DFT results

| compound | symmetry | case | experiment | functional | remark | result |
|---|---|---|---|---|---|---|
| cubic Fe<sub>2</sub>CrAl | Fm-3m, no. 225 | - | saturation moment per atom = 0.417 μB (L21, 4.2 K) | r2SCAN | - | largest atomic moment 2.40 μB; magnetisation 0.00 T; size of the spin polarisation at Fermi level 0.00 % |
| ThAl4C4 | I4/m | (130) surface | - | r2SCAN | on (130), next to C and Th | energy of H2's fragments side by side in r2SCAN -0.87 eV |